Task: estimate the DFT (r2SCAN) result for Ga₂GeS (R3̄m, no. 166).
Answer: mass per unit volume 5.539 g/cm3, average distance from each atom to its closest neighbor 2.633 Å, lattice parameter a 3.611 Å, cell parameter along the c axis 19.44 Å and mean Ga-site bond distance (CN = 6) 2.640 Å

Q: What does HSE06+D3 give for InBr₂Cl (C2, no. 5)?
A: The mass per unit volume is 4.147 g/cm3, the average distance from each atom to its closest neighbor is 2.611 Å, the lattice parameter a is 6.628 Å, the cell parameter along the b axis is 11.66 Å, the cell parameter along the c axis is 6.730 Å and the cell angle beta (conventional cell) is 107.3 °.

Q: What does DFT (r2SCAN) give for Sr₂Ag₂LiNaS₄ (Cm, no. 8)?
A: The mass per unit volume is 4.085 g/cm3, the average distance from each atom to its closest neighbor is 2.678 Å, the lattice parameter a is 15.81 Å, the cell parameter along the b axis is 4.297 Å, the cell parameter along the c axis is 7.447 Å and the cell angle beta (conventional cell) is 118.1 °.

Task: estimate the DFT (r2SCAN) result for SnS₂ (Pbcn, no. 60).
Answer: mass per unit volume 4.508 g/cm3, average distance from each atom to its closest neighbor 2.528 Å, lattice parameter a 5.850 Å, cell parameter along the b axis 7.226 Å, cell parameter along the c axis 6.373 Å and mean S-site bond distance (CN = 3) 2.572 Å
Experiment gives SnS2 (berndtite, P-3m1) a density of 4.5 g/cm³ (synthetic).

Task: estimate the DFT (r2SCAN) result for BaPt4Mg (F-43m).
Answer: mass per unit volume 13.47 g/cm3, average distance from each atom to its closest neighbor 2.883 Å, lattice parameter a 7.745 Å and mean Mg-site bond distance (CN = 16) 3.245 Å

Task: estimate the DFT (r2SCAN) result for Sc3MoSn2N2 (P3m1).
Answer: mass per unit volume 6.357 g/cm3, average distance from each atom to its closest neighbor 2.394 Å, lattice parameter a 3.261 Å, cell parameter along the c axis 14.07 Å and mean Mo-site bond distance (CN = 3) 2.177 Å

Task: estimate the DFT (r2SCAN) result for VAgSi2 (P4/mmm).
Answer: mass per unit volume 6.063 g/cm3, average distance from each atom to its closest neighbor 2.617 Å, lattice parameter a 2.638 Å, cell parameter along the c axis 8.461 Å and mean Si-site bond distance (CN = 12) 2.764 Å

Task: estimate the DFT (r2SCAN) result for Mg₃GeC₂N₆ (C2/m, no. 12).
Answer: mass per unit volume 2.990 g/cm3, average distance from each atom to its closest neighbor 1.558 Å, lattice parameter a 5.728 Å, cell parameter along the b axis 9.866 Å, cell parameter along the c axis 5.174 Å and cell angle beta (conventional cell) 105.5 °